Computed values

Task: estimate the DFT (r2SCAN) result for the (100) surface of K4Si23 (Pm-3n).
Answer: γ$_{surf}$ 0.7 J/m^2

Task: estimate the hybrid DFT (HSE06) result for Cu$_2$MgS$_3$SeSi (Pmn2$_1$).
Answer: magnetic moment 0.0 μ_B/atom

Task: estimate the AMSET (on HSE06's bands) result for BiS$_3$Sb (Pnma) (wavelength: 980, thickness: 1500, diameter: 30, bias: 3, gap: HSE06, bands: hse06, hole mobility: 5.2) (remark: with an input set by hand).
Answer: μ$_n$ (photodiode) 53.1 cm²/(V s)

Q: What does DFT (r2SCAN) give for sodium bismuthate (Pnma)?
A: The magnetic moment is 0.0 μ_B/atom.

Task: estimate the hybrid DFT (HSE06) result for Rb2GeS3 (C2/m).
Answer: computed band gap 3.4 eV

Task: estimate the r²SCAN+rVV10 result for Cl$_2$GeLa$_2$ (R$\bar{3}$m).
Answer: mean atomic volume 31 A^3/atom

Q: What does hybrid DFT (HSE06) give for S$_2$Sc$_2$Se (Fddd)?
A: The magnetic moment is 0.0 μ_B/atom.

Task: estimate the Meep, on r²SCAN+rVV10 result for ferrite (iron).
Answer: WGP extinction ratio at 365 nm 38.0 dB and TM transmittance of the wire-grid polarizer at 365 nm 64 %

Q: What does DFT (r2SCAN) give for Hf$_3$InN$_2$ (P6$_3$/mmc)?
A: The r.m.s. velocity on the Fermi surface is 3.61 10⁵ m/s, the ω$_p$,a is 3.05 eV, the ω$_p$ (E ∥ b) is 3.05 eV and the ω$_p$ (E ∥ c) is 2.78 eV.

Task: estimate the DFT (r2SCAN) result for CHf$_6$ (P$\bar{3}$1m).
Answer: principal plasma energy ratio ħω_p,mid/ħω_p,max 0.76, solar absorptance of a flat surface 46 %, T$_{vis}$ (daylight, 10 nm thick film) 21 %, localised surface plasmon Q factor (−ε$_1$/ε$_2$) for 633 nm light 0.00, reflectivity at 633 nm 50 % and reflectance difference between polarizations at 633 nm 4 points

Task: estimate the isotropic Eliashberg theory in r²SCAN result for RuTmZn (Pnma).
Answer: superconducting critical temperature T$_c$ from the isotropic Eliashberg equations 0.0 K

Task: estimate the DFT (r2SCAN) result for GaGe$_3$Ni$_4$ (Pmc2$_1$).
Answer: current spin polarization P (majority minus minority) 0.00 %, smallest principal value of the plasma frequency tensor 2.85 eV, plasma frequency maximized over polarization directions 6.01 eV, product of bulk resistivity and electron mean free path 13.5 10⁻¹⁶ Ω m², ρλ along the best axis 8.8 10⁻¹⁶ Ω m² and resistivity–mean free path product along the least favorable axis 30.5 10⁻¹⁶ Ω m²